Calculated properties

compound; space group; case; functional; remark; ⁴⁵Sc isotropic hfc constant [MHz]; axial anisotropic part b of the scandium-45 hyperfine tensor (A∥ = a + 2b) [MHz]
m-HfO2; -; defect pair of scandium incorporated on the hafnium sublattice and carbon incorporated on the oxygen sublattice, charge 0, spin 1/2, on the O site with 3 Hf at a mean 2.08 Å, about C1 symmetry, nucleus: Sc with 6 O at 2.11 to 2.22 Å and 1 C at 2.29 Å, part of the defect, 2.29 Å from the atom with the most spin; r2SCAN on HSE06 geometries; transition-metal guests' couplings missed their lab check; 8.21; 3.09
HfZrO4; Pc; Al on Zr's site next to Sc on Hf's site, polar orthorhombic phase, Hf and Zr in alternate (001) planes, charge -1, spin 1/2, about C1 symmetry, nucleus: Sc with 7 O at 2.04 to 2.41 Å, part of the defect, 2.41 Å from the atom with the most spin; DD-PBE0 on HSE06 geometries; "transition-metal guests' couplings missed their lab check; this charge is never the stable one"; -4.49; 0.96
cubic diamond (C); -; substitutional scandium impurity, charge 0, spin 1/2, about Cs symmetry, nucleus: Sc with 12 C at 1.86 to 2.64 Å, part of the defect, 1.86 Å from the atom with the most spin; PBEsol on HSE06 geometries; "transition-metal guests' couplings missed their lab check; the orbital term is left out, and may be large"; -18.0; 56.5
wurtzite AlN; No. 186; defect pair of scandium incorporated on the aluminum sublattice and lithium incorporated on the aluminum sublattice, charge +1, spin 3/2, about Cs symmetry, nucleus: Sc with 4 N at 2.03 to 2.08 Å, part of the defect, 3.02 Å from the atom with the most spin; r2SCAN on HSE06 geometries; transition-metal guests' couplings missed their lab check; 1.65; 1.68
beta-Si3N4; -; scandium incorporated on the silicon sublattice, charge 0, spin 1/2, about Cs symmetry, nucleus: Sc with 4 N at 1.97 to 2.06 Å, part of the defect, 2.06 Å from the atom with the most spin; r2SCAN on HSE06 geometries; transition-metal guests' couplings missed their lab check; -18.7; 2.46